amorphous InGaZnO4, O atom (bonded to 3 In and 1 Zn; 2.63 Å from the defect) at an O vacancy holding one H (charge +1; as H on metal; the missing O was bonded to 3 In and 1 Zn; nearest metals Zn at 1.8 Å, In at 2.2 Å, In at 2.3 Å, In at 2.5 Å and Zn at 3.0 Å) / r²SCAN (remark: such values missed their lab check; a learned potential made the glass) / ¹⁷O quadrupole coupling C_Q (eQV_zz/h) 1.74 MHz / quadrupole asymmetry parameter η 0.05